Calculations on a Ga atom (bonded to 4 O and 1 H; to 5 O without the defect; 1.92 Å from the defect) at an O vacancy holding one H (charge +1; as H on metal; the missing O was bonded to 3 Ga; nearest metals Ga at 1.9 Å, Ga at 2.0 Å, Ga at 2.4 Å, Ga at 2.8 Å and Ga at 3.6 Å) in Ga2O3 (amorphous) with r²SCAN (remark: such values missed their lab check; a learned potential made the glass) yield a ⁷¹Ga quadrupolar coupling constant C_Q of 22.2 MHz and an asymmetry ηQ of the quadrupole coupling tensor of 0.23.

With r²SCAN, we obtain for a Ga atom (bonded to 5 O; to 4 O without the defect; 3.21 Å from the defect) at an O vacancy (charge 0; the missing O was bonded to 3 Ga; nearest metals Ga at 1.5 Å, Ga at 1.5 Å, Ga at 2.4 Å, Ga at 3.0 Å and Ga at 3.0 Å) in amorphous In-Ga oxide (In:Ga = 1:2) (remark: such values missed their lab check; a learned potential made the glass) a ⁷¹Ga quadrupolar coupling constant C_Q of -20.1 MHz and an asymmetry ηQ of the quadrupole coupling tensor of 0.26.

Calculations on a Ga atom (bonded to 5 O; 3.60 Å from the defect) at an O vacancy with one H 2.2 Å away (charge -1; as H on metal; the missing O was bonded to 3 Ga; the metals nearest to the vacant site are Ga at 1.5 Å, Ga at 1.6 Å, Ga at 2.2 Å, In at 3.2 Å and Ga at 3.4 Å) in amorphous In-Ga oxide (In:Ga = 1:5) with HSE06 on r²SCAN geometries (remark: such values missed their lab check; a learned potential made the glass; metals trap two of the electrons, and in HSE06 such forms are almost never as stable as charge +1; the sign means little, as η is near 1) yield a ⁷¹Ga quadrupolar coupling constant C_Q of 12.8 MHz.

Calculations on a Ga atom (bonded to 4 O; 3.34 Å from the defect) at an O vacancy holding two H (charge +2; as one H on metal and a hydroxyl; the missing O was bonded to 3 Ga; nearest metals Ga at 1.8 Å, Ga at 1.8 Å, Ga at 2.5 Å, Ga at 3.3 Å and Ga at 3.4 Å) in amorphous Ga-Zn oxide (Ga:Zn = 5:1) with HSE06 on r²SCAN geometries (remark: such values missed their lab check; a learned potential made the glass) yield a ⁷¹Ga quadrupolar coupling constant C_Q of 26.4 MHz.

With r²SCAN, we obtain for a Ga atom (bonded to 4 O; 3.11 Å from the defect) at an O vacancy (charge 0; the missing O was bonded to 2 Ga and 1 Zn; nearest metals Ga at 1.2 Å, Ga at 1.7 Å, Zn at 2.7 Å, Ga at 3.1 Å and Zn at 3.3 Å) in amorphous gallium-zinc oxide (1:1 Ga:Zn) (remark: such values missed their lab check; a learned potential made the glass) a ⁷¹Ga quadrupolar coupling constant C_Q of 32.0 MHz and an asymmetry ηQ of the quadrupole coupling tensor of 0.39.

Calculations on a Ga atom (bonded to 4 O at 1.80 to 1.89 Å) (the lower in coupling of 2 such) in amorphous gallium-zinc oxide (2:1 Ga:Zn) (melt-quench model no. 3, without defects) with r²SCAN (remark: such values missed their lab check; a learned potential made the glass) yield a ⁷¹Ga quadrupolar coupling constant C_Q of -16.2 MHz and an asymmetry ηQ of the quadrupole coupling tensor of 0.83.